Simulation summary

## YCo2SiSb (#107)
rev-vdW-DF2 results
theoretical band gap: 0.00 eV

## Fr2KSbH2F4 (#139)
DFT-HSE06 results
theoretical band gap: 2.75 eV

## CuF3 (#182), (10-10) in-plane biaxial strain of -1%
sX-LDA results
theoretical band gap: 0.33 eV

## Zr2Ti3Ir (#166)
optB88-vdW results
theoretical band gap: 0.00 eV